Simulation summary

DFT (r2SCAN) gives Sc2CAs (P63/mmc) a density of 4.51 g/cm³, an energy above competing phases of 121 meV/atom, a cohesive energy of 5.61 eV/atom and a states at Fermi level of 0.24 per eV per atom.
r2SCAN+rVV10 predicts that Pb2Bi2O4Te (C2/m) has a density of 9.20 g/cm³, an energy above competing phases of 33 meV/atom and a cohesive energy of 3.91 eV/atom.
DFT (r2SCAN) gives YFe6Al6 (Immm) a density of 5.27 g/cm³, an energy above competing phases of -1 meV/atom, a cohesive energy of 4.46 eV/atom and a states at Fermi level of 0.45 per eV per atom.
r2SCAN+D4 predicts that (C4H4N2)(Br2) (Immm) has a density of 2.20 g/cm³.